Computed values

| Crystal | System | Method | Remark | Result |
|---|---|---|---|---|
| Rh(111)/Pca2_1-HfO₂(111)/Rh(111) junction in short circuit | 6 cation planes thick, fcc Rh strained to fit the film, abrupt single-domain model, polarization counted from cubic fluorite, at the interface that the polarization points toward | r2SCAN+rVV10 | not checked against measurements | areal density of O(film)–Rh(electrode) contacts 6.7 per nm²; shortest contact distance between film O and electrode Rh atoms 2.02 Å; average O(film)–Rh(electrode) contact distance 2.07 Å; areal density of Hf(film)–Rh(electrode) contacts 31.2 per nm²; shortest contact distance between film Hf and electrode Rh atoms 2.88 Å; average Hf(film)–Rh(electrode) contact distance 3.30 Å |
| a shorted capacitor of polar (Pca21) Hf0.5Zr0.5O2 (111) between Rh(111) electrodes | 8 cation planes thick, ordered alloy, fcc Rh strained to fit the film, abrupt single-domain model, polarization counted from cubic fluorite, at the interface that the polarization points toward | r2SCAN+rVV10 | not checked against measurements | areal density of O(film)–Rh(electrode) contacts 6.6 per nm²; shortest contact distance between film O and electrode Rh atoms 2.02 Å; average O(film)–Rh(electrode) contact distance 2.06 Å; areal density of Zr(film)–Rh(electrode) contacts 17.7 per nm²; shortest contact distance between film Zr and electrode Rh atoms 2.87 Å; average Zr(film)–Rh(electrode) contact distance 3.35 Å |
| shorted MIM structure with rhodium-terminated RhAl(001) plates and a (001)-oriented P4mm PbTiO₃ insulator | 16 cation planes thick, ending in TiO2 below and PbO above, CsCl-type RhAl strained to fit the film, abrupt single-domain model, polarized away from the top interface, at the interface that the polarization points away from | r2SCAN+rVV10 | not checked against measurements; the electrode is strained by up to 7.8% | areal density of O(film)–Rh(electrode) contacts 6.6 per nm²; shortest contact distance between film O and electrode Rh atoms 2.01 Å; average O(film)–Rh(electrode) contact distance 2.01 Å; areal density of Pb(film)–Rh(electrode) contacts 6.6 per nm²; shortest contact distance between film Pb and electrode Rh atoms 2.63 Å; average Pb(film)–Rh(electrode) contact distance 2.63 Å |
| tetragonal P4mm BaTiO₃(001) ferroelectric capacitor with Rh(001) electrodes under short-circuit boundary conditions | 17 cation planes thick, ending in TiO2, fcc Rh strained to fit the film, abrupt single-domain model, at the interface that the polarization points toward | r2SCAN+rVV10 | not checked against measurements | areal density of O(film)–Rh(electrode) contacts 12.7 per nm²; shortest contact distance between film O and electrode Rh atoms 2.04 Å; average O(film)–Rh(electrode) contact distance 2.04 Å; areal density of Ti(film)–Rh(electrode) contacts 25.4 per nm²; shortest contact distance between film Ti and electrode Rh atoms 2.77 Å; average Ti(film)–Rh(electrode) contact distance 2.77 Å |